DFT results

Crystal & Space group & Case & Functional & Remark & Surface energy per unit area [J m-2] \\
\hline
MgAg3Sn & P21/m & (10-1) surface & DFT-r2SCAN & - & 0.7 \\
Hf2PdSb3 & P-4m2 & (001) surface & DFT-PBEsol & - & 0.9 \\
langbeinite-type Tl2Mn2(SO4)3 & - & (1 1 1) face & r2SCAN+U & may be polar & 0.6 \\
palladium silicide Pd2Si & I4/mmm & (2 1 3) face & DFT-r2SCAN & - & 1.2 \\
strontium bismuth antimonide Sr5Bi2Sb2 & Cmce & (1 0 0) face & DFT-r2SCAN & - & 0.6 \\
cesium zinc phosphide CsZn4P3 & P4/mmm & (1 0 2) face & r2SCAN+rVV10 & - & 0.5 \\
BiAlTeCl4 & I-4 & (0 0 1) face & DFT-r2SCAN & - & 0.1 \\
zirconium phosphide Zr3P & P42/n & (0 0 1) face & DFT-r2SCAN & - & 1.9 \\
Sc3SnB & Pm-3m & (110) surface & DFT-r2SCAN & - & 1.6 \\
CsLi2BS3 & Pnma & (210) surface & r2SCAN+rVV10 & - & 0.3 \\
Fe6SiB2 & Immm & (112) surface & DFT-r2SCAN & - & 2.3 \\
YCu4In intermetallic & F-43m & (2 1 0) face & DFT-r2SCAN & - & 1.6 \\
Sc3RuSi3 & Pnma & (001) surface & DFT-r2SCAN & - & 1.5 \\
M-LiTa3O8 & - & (1 1 0) face & DFT-r2SCAN & - & 1.0 \\
magnesium fluoride MgF2 & Pbcn & (2 2 1) face & DFT-r2SCAN & - & 0.9 \\
potassium manganese chromium sulfide K2MnCr2S6 & C2/m & (0 0 1) face & DFT-r2SCAN & - & 0.4 \\
NbVCo intermetallic & Amm2 & (1 1 1) face & DFT-r2SCAN & - & 2.9 \\
MnNiSn intermetallic & F-43m & (1 1 1) face & DFT-r2SCAN & - & 1.2 \\
CuCo4Se8 & F-43m & (111) surface, no spin & DFT-r2SCAN & - & 0.6 \\
Ba2Cd6Sn3 & P-62m & (11-21) surface & DFT-r2SCAN & - & 0.6 \\
barium bismuth oxide Ba4Bi3O10 & I4/mmm & (0 0 1) face & DFT-r2SCAN & - & 0.7 \\
CdAl4As4Se & Imm2 & (1 0 0) face & DFT-r2SCAN & - & 0.8 \\
Zr3O3N2 & Cmcm & (1 0 0) face & DFT-r2SCAN & - & 1.2 \\
Ba3PbCl4F4 & P4mm & (0 0 1) face & r2SCAN+rVV10 & - & 0.3 \\